Simulation summary

compound	case	theory	internuclear distance R(O–Al) of the additional bond between the two reactant fragments [Å]	Mayer bond index of the additional O–Al bond joining the two reactants	Hirshfeld partial charge summed over the first reactant's atoms [e]
encounter complex for gas-phase conversion of WOF4 and Al(CH3)2Cl into WOClF3 and Al(CH3)2F by ligand exchange	calculated as a singlet	ωB97X-V	1.89	0.58	-0.08